Calculated properties

Calculations on the (10-10) face of magnetoplumbite-type strontium hexagallate with the study of adsorption in HSE06+D4 (starting from r2SCAN's structures) yield a HSE06-D4 E_ad of F of 0.306 eV. Calculations on the (100) surface of Y3GaO6 in Cmc21 with the study of adsorption in HSE06+D4 (starting from r2SCAN's structures) yield a HSE06-D4 E_ad of F of -0.19 eV. Calculations on the (001) face of tetragonal Ba4Hf3O10 in I4/mmm, No. 139 with the study of adsorption in HSE06+D4 (starting from r2SCAN's structures) yield a HSE06-D4 E_ad of F of 0.916 eV. Calculations on the (0001) face of rhombohedral magnesium zirconate in R-3, No. 148 (slab: large) with the study of adsorption in HSE06+D4 (starting from r2SCAN's structures) yield a HSE06-D4 E_ad of F of 1.941 eV.